First-principles data

Co_3 on β-Si3N4(10-10) (4.5 NH2 nm⁻² and 4.5 NH nm⁻²), lowest heaped or upright form / r²SCAN+rVV10 (remark: an atom lies within the surface) / shortest intracluster Co–Co distance 2.21 Å / minimum distance to surface N atoms 2.06 Å / Q_Bader of the cluster 0.06 e / net spin magnetisation of the cluster by Hirshfeld partitioning 5.2 Bohr magnetons / adhesion energy relative to the free cluster frozen in its supported geometry (positive = bound) 2.59 eV